Task: estimate the LAK on r2SCAN geometries result for an H atom (neighbours Ga at 1.60 Å (which has 3 O), Zn at 1.85 Å (4 O), Zn at 2.20 Å (2 O); nearest O at 2.67 and 2.68 Å) at an O vacancy holding one H (charge -1; as H on metal; the missing O was bonded to 1 Ga and 2 Zn; nearest metals Zn at 1.9 Å, Ga at 2.0 Å, Zn at 2.1 Å, Ga at 2.6 Å and Zn at 2.9 Å) in glassy InGaZnO₄ (remark: such values missed their lab check, which had only other elements; a learned potential made the glass; metals trap two of the electrons, and in HSE06 such forms are almost never as stable as charge +1; includes a lasting rearrangement of the glass).
Answer: ²H QCC (C_Q) 0.075 MHz and electric field gradient asymmetry parameter 0.28

Task: estimate the DFT-r2SCAN result for the asymmetric 52.2° Σ75 CSL boundary (3 4̄ 0)/(2 1̄1 10) decorated with carbon in NiAl (structure type CsCl) (lowest arrangement found, 1.63 solute atoms per nm²) (remark: not checked against measurements; the solute changed the boundary's structure).
Answer: mean E_seg per solute atom (vs. most stable site in bulk NiAl, negative = bound) -2.00 eV

Task: estimate the r2SCAN+rVV10 result for the band of the antisymmetric C-H stretch of CH3 bonded to N (mixed with the antisymmetric C-H stretch of CH3 bonded to Si; the lower in wavenumber of 2 such; one mode per cell) at the reacting site before the step O-H* + O-SiMe2(NMe2)* → (O)2SiMe2* + HNMe2 (earlier: SiMe2(NMe2)2 binds at O-H and loses NMe2 as HNMe2) on amorphous SiO₂ with a surface OH density of 4.1 nm⁻² (supercell cross-section 1.5 nm²) (remark: one small patch, and a learned potential made the glass).
Answer: bond length averaged over the stretching bonds 1.093 angstrom, axial component of the bond's Cartesian interatomic force constant 29.7 eV/Å² and contribution of the assigned motion to the band 70 %

Task: estimate the LAK result for D022 TaPd₃ (r2SCAN-relaxed structure).
Answer: ballistic-limit conductance per cross-sectional area, current crossing the (001) plane 0.442 ×10¹⁵ S/m², ballistic-limit conductance per cross-sectional area, current crossing the (100) plane 0.509 ×10¹⁵ S/m², ballistic-limit conductance per cross-sectional area, current crossing the (110) plane 0.550 ×10¹⁵ S/m², ballistic-limit conductance per cross-sectional area, current crossing the (101) plane 0.496 ×10¹⁵ S/m² and ballistic-limit conductance per cross-sectional area, current crossing the (111) plane 0.539 ×10¹⁵ S/m²

Q: What does r2SCAN+rVV10//rev-vdW-DF2 give for the reaction AlH3(N(CH3)3)* → AlH2(N(CH3)3)* + H* on Al-terminated RuAl(100) precovered with 14.9 Al per nm² (cell cross-section 1.07 nm^2) (remark: the same calculation in rev-vdW-DF2 missed its lab check on clean surfaces' barriers; the layer is metastable; the top lies below the separated reactants or products)?
A: The saddle-point energy with respect to the gaseous reactant is -1.28 eV and the ΔΔE_TS (covered − clean, each vs. gas phase) is 0.04 eV.

Q: What does r2SCAN+rVV10 give for the reaction OMe* + H* → MeOH (ligand's removal by adsorbed hydrogen; following MeOH → OMe* + H*) on clean Mo(110) (periodic surface cell, 1.12 nm²) (remark: not checked against measurements)?
A: The activation barrier is 1.95 eV, the ΔE‡_rev (adsorbed products) is 0.24 eV and the overall reaction barrier, maximum energy rise from any state to a subsequent state, including product desorption is 2.67 eV.

Q: What does DFT-r2SCAN give for substitutional La on the Hf site in polar orthorhombic hafnium oxide [Pca2₁]?
A: The number of unpaired electrons (q = +1) is 0.0, the number of unpaired electrons (q = 0) is 1 and the number of unpaired electrons (q = -1) is 0.0.

Q: What does r2SCAN+rVV10 on rev-vdW-DF2 geometries give for an ordered monolayer of the thiol C18H38S (R-SH → RS* + ½ H2, R = octadecyl) on bare Rh(111) (5.36 molecules per nm², 1 per cell) (remark: not checked against measurements)?
A: The reaction energy per molecule relative to the uncoated surface and gas-phase molecules (negative = favorable) is -3.39 eV and the bare-surface work function Φ0 is 5.25 eV.

Task: estimate the r2SCAN+rVV10 result for Mo(CO)6 adsorbed on bare Co(0001) (coverage 1.19 per nm², intact) (remark: at best metastable, as a reacted form is lower in r2SCAN+rVV10).
Answer: closest bonding distance of adsorbate Mo to surface Co 2.62 angstrom, closest bonding distance of adsorbate C to surface Co 1.90 angstrom, closest bonding distance of adsorbate O to surface Co 2.10 angstrom, maximum adsorption-induced Mo–C bond length change 0.228 angstrom and maximum adsorption-induced C–O bond length change 0.087 angstrom

Q: What does ωB97M-V//ωB97X-D3(BJ) give for the gas-phase dissociation RhCp(C2H4)(CO)⁻ → RhCp(CO)⁻ + C2H4 (remark: not checked against measurements)?
A: The dissociation energy at 0 K is 0.58 eV.

Q: What does r2SCAN+rVV10 give for a freestanding (100)-oriented Hf₀.₅Zr₀.₅O₂ thin film 6 cation layers thick, cut from the ferroelectric orthorhombic Pca2_1 phase (polar axis c, Hf and Zr in alternate planes, 1×2 cell, bare, doped with 1 Sr for Hf and 1 O vacancy per 51 Å² cell, dopants in the middle layers) (remark: not checked against measurements)?
A: The solution energy relative to rock-salt SrO and monoclinic HfO₂ is 1.312 eV per Sr.

Task: estimate the ωB97M-V without VV10//ωB97X-D3(BJ) result for gaseous TaCl4(NHtBu) (name: (tert-butylamido)tetrachlorotantalum) (remark: not checked against measurements).
Answer: mean static electronic polarizability volume α′ 23.7 Å^3

Task: estimate the r2SCAN+rVV10 on rev-vdW-DF2 geometries result for an ordered monolayer of the alcohol C12H26O (R-OH → RO* + ½ H2, R = dodecyl) on bare Ru(0001) (4.54 molecules per nm², 2 per cell) (remark: this kind of calculation missed its lab check; such changes were mostly too negative).
Answer: ΔΦ -2.02 eV

Q: What does B2GP-PLYP-D3(BJ)//ωB97X-D3(BJ) give for gaseous AsOBr (name: bromooxoarsenic) (remark: not checked against measurements)?
A: The IE_v is 10.85 eV, the adiabatic ionization energy is 10.63 eV, the EA_v is 1.44 eV, the adiabatic electron affinity EA_ad is 1.78 eV and the first VDE of the corresponding monoanion is 1.92 eV.

Q: What does r2SCAN+rVV10 give for Zn-Ti co-doped wurtzite AlN with 8.33% Zn and 8.33% Ti on the cation sites ((0001) film, -1% epitaxial strain, one Al₄₀Zn₄Ti₄N₄₈ SQS supercell)?
A: The Bader charge of Al (average) is 2.50 e, the Bader charge of Zn (average) is 1.10 e, the Bader charge of Ti (average) is 2.04 e and the Bader charge of N (average) is -2.35 e.

Task: estimate the DFT-r2SCAN result for the Ca-H pair (Ca_Al–Hᵢ) in corundum (alumina) (charge +2, C1 symmetry, atom: the defect's H, with 1 O as neighbours).
Answer: on-site IFC along the stiffest principal axis (rest of the lattice fixed) 38.5 eV/Å², second-largest eigenvalue of the single-atom Hessian (all other atoms frozen) 5.47 eV/Å², self-force constant along the softest principal axis with the rest of the lattice frozen 1.92 eV/Å² and H − D isotopic difference in harmonic zero-point vibrational energy (ZPVE) 91 meV